Computed values

ZnInGaO4 (IGZO) (space group #160), Re replacing In by DD-RSH-CAM => distance from the Re atom to its nearest neighbour, O (charge +4) 1.81 Å, displacement of the Re atom from the lattice site (charge +4) 0.14 Å, distance from the Re atom to its nearest neighbour, O (charge +3) 1.81 Å, displacement of the Re atom from the lattice site (charge +3) 0.08 Å, distance from the Re atom to its nearest neighbour, O (charge +2) 1.94 Å, displacement of the Re atom from the lattice site (charge +2) 0.01 Å